With PBEsol, we obtain for Ba₂CuO₂F in R3̄m, rhombohedral an arithmetic mean of the Voigt and Reuss shear moduli of 13.43 GPa, a polycrystalline Young's modulus (Hill) of 36.98 GPa, an elastic tensor component C11 of 81.61 GPa, an elastic tensor component C12 of 53.88 GPa and an elastic tensor component C13 of 38.51 GPa.

With MACE-MPA-0 (machine-learned potential), we obtain for CoCuAl₂ in Imm2, orthorhombic (remark: doubtful: it relaxed to a cell whose proportions differ from the given one's by over 8%) an arithmetic mean of the Voigt and Reuss shear moduli of 45.58 GPa, a polycrystalline Young's modulus (Hill) of 124.4 GPa, a Poisson's ratio νH in the Hill approximation of 0.365, a polycrystalline longitudinal sound velocity of 6.021 km/s, a polycrystalline shear wave velocity of 2.776 km/s and a Debye temperature from elastic constants of 402.4 K.

With GFN1-xTB (tight binding), we obtain for TiRh7 in Fm-3m an arithmetic mean of the Voigt and Reuss shear moduli of 104.1 GPa, a polycrystalline Young's modulus (Hill) of 262.2 GPa, an elastic tensor component C11 of 288.9 GPa, an elastic tensor component C12 of 127.7 GPa, an elastic tensor component C44 of 123.6 GPa and a Poisson's ratio νH in the Hill approximation of 0.259.

With PET-MAD-S 1.6 (machine-learned potential), we obtain for Na₂SnGeCl₆ in R3, rhombohedral an arithmetic mean of the Voigt and Reuss shear moduli of 3.89 GPa, a polycrystalline Young's modulus (Hill) of 9.87 GPa, an elastic tensor component C11 of 14.75 GPa, an elastic tensor component C12 of 7.11 GPa, an elastic tensor component C13 of 4.12 GPa and an elastic tensor component C33 of 8.16 GPa.

With SevenNet-l3i5 (machine-learned potential), we obtain for Lu₂VAsO₈ in I4̄m2, tetragonal an arithmetic mean of the Voigt and Reuss shear moduli of 55.53 GPa, a polycrystalline Young's modulus (Hill) of 146.7 GPa, an elastic tensor component C11 of 239.9 GPa, an elastic tensor component C12 of 51.57 GPa, an elastic tensor component C13 of 91.05 GPa and an elastic tensor component C33 of 299.9 GPa.

With SevenNet-l3i5 (machine-learned potential), we obtain for SrTaPt in P4/nmm, tetragonal (remark: doubtful: it relaxed to a cell whose proportions differ from the given one's by over 8%) an arithmetic mean of the Voigt and Reuss shear moduli of 18.71 GPa, a polycrystalline Young's modulus (Hill) of 51.90 GPa, an elastic tensor component C11 of 99.19 GPa, an elastic tensor component C12 of 54.51 GPa, an elastic tensor component C13 of 68.07 GPa and an elastic tensor component C33 of 116.6 GPa.

With MACE-MPA-0 (machine-learned potential), we obtain for RhCu₂Ag₂ in C2/m, monoclinic an arithmetic mean of the Voigt and Reuss shear moduli of 30.81 GPa, a polycrystalline Young's modulus (Hill) of 84.99 GPa, a max. Γ phonon freq. (computed cell) of 186.0 1/cm, an energy of mixing ΔE_mix (reference states: RhCu₄ and RhAg₄, both in space group I4/m) of 70.95 meV atom⁻¹, a Poisson's ratio νH in the Hill approximation of 0.380 and a polycrystalline longitudinal sound velocity of 4.000 km/s.

Calculations on CdHgZn2Se4 in R3m with PBEsol yield an arithmetic mean of the Voigt and Reuss shear moduli of 19.44 GPa, a polycrystalline Young's modulus (Hill) of 52.31 GPa, an elastic tensor component C11 of 84.39 GPa, an elastic tensor component C12 of 41.29 GPa, an elastic tensor component C13 of 39.33 GPa and an elastic tensor component C33 of 101.2 GPa.

With PET-OMAD-S+D3(BJ) (machine-learned potential), we obtain for Al₇P₂As₃Sb₂ in R3m, rhombohedral an arithmetic mean of the Voigt and Reuss shear moduli of 32.86 GPa, a polycrystalline Young's modulus (Hill) of 85.15 GPa, an elastic tensor component C11 of 116.6 GPa, an elastic tensor component C12 of 47.81 GPa, an elastic tensor component C13 of 40.37 GPa and an elastic tensor component C33 of 135.2 GPa.

With SevenNet-l3i5 (machine-learned potential), we obtain for Ti₂Ni₂Ga in Cmmm, orthorhombic (remark: doubtful: it relaxed to a cell whose proportions differ from the given one's by over 8%) an arithmetic mean of the Voigt and Reuss shear moduli of 45.66 GPa, a polycrystalline Young's modulus (Hill) of 124.1 GPa, a Poisson's ratio νH in the Hill approximation of 0.359, a polycrystalline longitudinal sound velocity of 5.459 km/s, a polycrystalline shear wave velocity of 2.563 km/s and a Debye temperature from elastic constants of 360.6 K.

Calculations on SrZrCu₂Zn₂ in P3̄m1, trigonal with PET-OMAD-S (machine-learned potential) yield an arithmetic mean of the Voigt and Reuss shear moduli of 27.28 GPa, a polycrystalline Young's modulus (Hill) of 71.63 GPa, an elastic tensor component C11 of 133.6 GPa, an elastic tensor component C12 of 52.93 GPa, an elastic tensor component C13 of 30.33 GPa and an elastic tensor component C33 of 94.02 GPa.

Calculations on Ti₂NbAl₃ in Cmmm, orthorhombic with PBEsol yield an arithmetic mean of the Voigt and Reuss shear moduli of 69.67 GPa, a polycrystalline Young's modulus (Hill) of 177.8 GPa, a Poisson's ratio νH in the Hill approximation of 0.276, a polycrystalline longitudinal sound velocity of 6.931 km/s, a polycrystalline shear wave velocity of 3.857 km/s and a Debye temperature from elastic constants of 508.2 K.